Simulation summary

ωB97M-V/C-PCM//B3LYP-D4 predicts that the aqueous cleavage of the Si-N bond of Si(OSi(OH)3)(OH)2-NHSiH3 (a cluster model of nitride with silica on it) by HF (3 further explicit waters, etchant at 1 mol/L, associative path) (remark: this method missed its lab check) has a relative Gibbs energy of the pre-reactive complex (25 °C, separated reactants as zero) of 24.3 kJ mol⁻¹, an activation free energy from the separated reactants to the first transition state (Si–F bond formation) at 25 °C of 36.8 kJ mol⁻¹, a ΔG(INT) vs. separated reactants (adduct, 25 °C) of -19.3 kJ mol⁻¹, a free energy of the second transition state (Si–N bond breaking) relative to the isolated reactants at 25 °C of -2.2 kJ mol⁻¹ and a relative free energy of the product complex (PC) at 25 °C, with the sum of the isolated reactants set to zero of -35.7 kJ mol⁻¹.
harmonic transition-state theory on optB88-vdW//rev-vdW-DF2 predicts that SiClF₂_ad → SiF₂_ad + Cl_ad on δ-Ni₂Si (100) (Ni-terminated, axes b < a < c) (remark: the same calculation in rev-vdW-DF2 missed its lab check on barriers) has a decadic logarithm of the forward rate coefficient in s⁻¹ at 200 °C of 7.8, a decadic logarithm of the forward rate coefficient in s⁻¹ at 300 °C of 8.7, a decadic logarithm of the forward rate coefficient in s⁻¹ at 400 °C of 9.3 and a log10 of the reverse reaction rate per site in s⁻¹ at unit coverages and 300 °C of 9.9.
r2SCAN+rVV10 with PBEsol's Born charges and ε∞ gives TiO₂ in the rutile structure with Sn occupying 1 of the Ti sites in 8 formula units ((001) film at 0% biaxial strain, space group C2/m, the ideal rutile cell's axes a ≤ b, single domain at 0 K and fixed strain) (remark: this method missed its lab check; undoped rutile TiO2 comes out much too soft) an avg. static dielectric constant κ of 257, an out-of-plane ε(0) of 214, a static dielectric constant along a of 279, a static dielectric tensor component εbb of 279 and a c-axis static dielectric constant of 214.
RPBE predicts that the exchange of a solute Ti atom with a neighboring Ru vacancy in Ru in P6₃/mmc, #194 (2.64 Å jump with fractional vector 0.33, 0.67, 0.5) (remark: not checked against measurements) has a migration energy Em of 0.66 eV.
ωB97X-D3(BJ) predicts that the product complex of the gas-phase silylation Ta((CH3)3CN)(N(CH3)2)3 + Si2H6 → Ta((CH3)3CN)(N(CH3)2)2(SiH3) + SiH3N(CH3)2 (singlet) has an entropy relative to the separated reactants at 298 K and 1 bar of -189.2 J/(mol K) and a net Hirshfeld charge on the first reactant moiety of 0.11 e.
B2GP-PLYP-D3(BJ)//ωB97X-D3(BJ) gives gaseous ZnMe(StBu) (name: (tert-butanethiolato)(methyl)zinc) (remark: not checked against measurements) a vertical ionisation energy (VIE) of 8.40 eV, an adiabatic IE of 8.23 eV, an EA_ad of -0.03 eV and a vertical detachment energy of the anion of 0.87 eV.
r2SCAN on r2SCAN+rVV10 geometries predicts that a substrate-free HfO₂ film 6 cation layers thick, cut parallel to the (110) plane of the tetragonal P42/nmc crystal (indexed on a 3.6 × 3.6 × 5.2 Å cell, with 2 × (O replaced by NH) on each face per 26 Å² cell) (remark: not checked against measurements; it may have no barrier to the lower form; only metastable) has a surface formation energy (mean of both faces, relative to the crystal and free NH3 and H2O at 0 K) of 3.25 J/m^2 and an E − E_ref (ref.: bulk monoclinic P21/c with isolated NH₃ and H₂O at 0 K) of 1027.9 meV per cation.
PBEsol (partly with r2SCAN force constants) + T-matrix and Boltzmann transport predicts that V on Sn's site in rutile SnO2 in P42/mnm (charge +1, no free-carrier scattering, 1e20 defects/cm³) (remark: the same calculation in r2SCAN missed its lab check on dopants that give free carriers; the defect's scattering is probably a little low; the change in the bonds probably reaches beyond the atoms calculated) has a lattice thermal conductivity perpendicular to the c axis at 300 K of 26.0 W/mK and a lattice contribution to the thermal conductivity in the c direction at 300 K of 36.6 W/mK.
HSE06 (partly with r2SCAN force constants) + T-matrix and Boltzmann transport gives K incorporated on the C sublattice in 3C-CSi (charge +3, no free-carrier scattering, 1e20 defects/cm³) (remark: the same calculation in r2SCAN missed its lab check on dopants that give free carriers; the defect's scattering is probably a little low; may not be converged in the phonon mesh; from a small supercell, whose images affect the defect strongly) a κL (300 K, defect IFC perturbation only) of 214 W/mK.
r2SCAN+rVV10 gives the reaction Si-H + CH3OH → Si-OCH3 + H2 of one molecule with one Si-H bond in hydrogenated amorphous silicon nitride (SiN:H) with 20% H (modelled as Si44N62H26) (at one 1.49 Å bond picked for a low product, with the attacked Si bonded to 1 H and 3 N, and the leaving H to 1 Si) (remark: this method missed its lab check on reaction energies; the glass is a bond-switching model) a free energy change of the reaction at 25 °C with the by-product evolved as gas and every gaseous species at 1 bar of -1.52 eV, a free energy change of the reaction at 400 °C with the by-product evolved as gas and every gaseous species at 1 bar of -1.31 eV and a free energy change of the reaction at 900 °C with the by-product evolved as gas and every gaseous species at 1 bar of -1.10 eV.
r2SCAN+rVV10 gives a top Hf atom (originally bonded to 6 O) carrying 1 hfac (the surface has 1 H on its O atoms) on bare monoclinic HfO2(-111) (1.31 nm² cell) a net Bader charge on the Hf atom of 2.77 e, a total Bader charge of the ligands of -0.82 e, a distance the Hf atom is displaced outwards of 0.06 Å, a bond length from the Hf atom to its nearest bonded surface atom of 2.06 Å and a remaining back-bond count of the Hf atom to the surface of 6.
B2GP-PLYP-D3(BJ)//ωB97X-D3(BJ) gives the gas-phase dissociation MoCp2H → MoCp2 + H (remark: not checked against measurements) a bond dissociation energy (BDE) at 0 K of 2.72 eV.